First-principles data

## SiO₂ on (11̄00) GaN, N vacancy (charge -1; 3.4 Å into the GaN from the interface; nearest its centre are Ga at 1.8 Å, Ga at 1.9 Å and Ga at 1.9 Å) in a stack
PBEsol on HSE06 geometries results
remark: atoms' shifts narrowly missed their lab check; one small model of the interface
defect-induced Ga 2p BE shift in the initial-state approximation (one atom, 1.8 Å from the defect center): -0.30 eV
initial-state Ga 2p core-level shift (CLS) in binding energy due to the defect for a single atom at 1.9 Å from its centre (lower in value of 2 inequivalent sites there): -0.53 eV
mean defect-induced chemical shift of the gallium 2p binding energy (initial state, 2 atoms, higher-valued of 2 environments at 1.9 Å from the defect centre): -0.43 eV
defect-induced N 1s BE shift in the initial-state approximation (one atom, 3.0 Å from the defect center): -0.26 eV
average initial-state N 1s BE shift due to the defect for 4 atoms 3.1 Å from its center: -0.28 eV
defect-induced Ga 2p BE shift in the initial-state approximation (one atom, 3.2 Å from the defect center): -0.44 eV